First-principles data

hydroxylated w-ZnO(0001) with a bridging OH coverage of 5.6 nm⁻², Si atom (bonded to N and 3 C) of intact adsorbed SiMe3(NMe2), coverage 0.92 per nm² | r2SCAN+rVV10 (remark: the slab has an unscreened polarization field; a bond of the surface opens) | bond length Si-N 1.80 Å | shortest bond length Si-C 1.86 Å | longest bond length Si-C 1.87 Å | height above the adsorbate-free surface's top heavy atom 2.1 Å